Simulation summary

## Pt₂Mo (space group I4/mmm, no. 139)
r2SCAN results
Vzz(Mo): -0.08 ×10²¹ V/m²
absolute value of eQV_zz/h at the molybdenum nucleus: 0.045 MHz
highest nuclear quadrupole resonance frequency of molybdenum: 0.013 MHz
Vzz(Pt): 3.75 ×10²¹ V/m²
asymmetry parameter of the electric field gradient at Pt: 0.00

## IrRh₄Ca₂B₄ (space group Fmmm, no. 69)
r2SCAN results
Vzz(Ir): 25.7 ×10²¹ V/m²
asymmetry parameter of the electric field gradient at Ir: 0.33

## HfTaMoO6 (space group P-31c)
r2SCAN + spin-orbit coupling results
Mo orbital magnetic moment (spin quantization axis along c): -0.086 μB
Mo orbital moment for magnetization along [1 1̄ 0]: -0.075 μB

## SnZn₂Se₄ (space group I4̄, no. 82), Mn at the Sn position
r2SCAN+rVV10 with HSE06 band edges results
(1+/0) donor level above the valence band: 0.27 eV
(1+/0) donor level below the conduction band: 1.50 eV